gas-phase dissociative electron attachment e⁻ + BBr3(py) → BBr2(py)⁻ + Br, py: pyridine by ωB97M-V//ωB97X-D3(BJ) (remark: not checked against measurements) => thermochemical threshold energy at 0 K 1.99 eV
InAs (#216), APB on (110), after a lateral shift from the ideal structure, 2% in-plane biaxial compressive strain by DFT (r2SCAN) => expansion normal to the fault 0.041 Å
added indium atom in amorphous SiO<sub>2</sub> of normal density made by bond switching, charge +1 e, most stable site in each amorphous cell, cell-averaged by DFT (r2SCAN) (remark: the glass is a bond-switching model) => Bader charge of In 0.93 e, net spin moment 0 μB
SiO<sub>2</sub>/Si<sub>0.75</sub>Ge<sub>0.25</sub>(110) interface with the Si<sub>0.75</sub>Ge<sub>0.25</sub> strained to Si, Si dangling bond (backed by three Si, a centre of the Pb family) with added H near the interface, 0.8 Å deep in Si<sub>0.75</sub>Ge<sub>0.25</sub>, measured from interface 2 by hybrid DFT (HSE06) (remark: one site in one model; a lower structure may be missing; this method missed its lab check) => binding energy (positive if bound) relative to a free H atom (charge 0 before and after) 3.35 eV, binding energy (positive if bound) relative to a free H atom (Fermi level at the VBM of Si0.75Ge0.25) 3.35 eV, binding energy (positive if bound) relative to a free H atom (Fermi level at mid-gap of Si0.75Ge0.25) 3.35 eV, binding energy (positive if bound) relative to a free H atom (Fermi level at the CBM of Si0.75Ge0.25) 3.31 eV
N on Te's site beside a vacancy of Te in the same plane in free-standing monolayer 2H-MoTe2 by r2SCAN+rVV10 (remark: a lower bound, as the guest's own compounds aren't counted; not checked against measurements) => formation energy when neutral (Mo-rich, with N from N2 gas) 2.61 eV, formation energy when neutral (Te-rich, with N from N2 gas) 3.27 eV
HfF<sub>4</sub>(100) with one added HfF<sub>4</sub> unit, reaction HfCl3* + F* + HCl(g) → HfCl4* + HF(g) at the added Hf atom (originally bonded to 6 F), simulation cell with a 1.52 nm² cross-section parallel to the surface by HSE06-D3(BJ)//r2SCAN+rVV10 (remark: not checked against measurements; a state may be metastable) => reaction energy of the ligand's uptake 0.28 eV
amorphous In-Ga-Zn oxide (In:Ga:Zn = 2:1:1), In atom (with a share of the trapped electrons; neighbours O at 2.16, 2.18, 2.19, 2.23 and 2.65 Å; nearest metal In at 2.83 Å; 5.0 Å from the defect) at interstitial H (charge -1; as a hydroxyl; nearest metals Zn at 2.3 Å, In at 2.6 Å, In at 2.7 Å, In at 3.0 Å and In at 3.0 Å) by HSE06 on r2SCAN geometries (remark: such values missed their lab check, which had only other elements; a learned potential made the glass; it may ionize in a larger cell; metals trap two of the electrons, and in HSE06 such forms are almost never as stable as charge +1; the sign means little, as η is near 1) => quadrupole coupling C_Q of ¹¹⁵In 229 MHz, field-gradient asymmetry η 0.92
*HCN → *CN + *H on the Si/Ti-terminated Ti<sub>5</sub>Si<sub>3</sub>(0001) facet by harmonic transition-state theory on RPBE//rev-vdW-DF2 (remark: its magnetic state may differ from rev-vdW-DF2's; the program warned about an electronic state) => log10 of the forward rate constant in s⁻¹ (200 °C) -4.1, log10 of the forward rate constant in s⁻¹ (300 °C) -1.0, log10 of the forward rate constant in s⁻¹ (400 °C) 1.2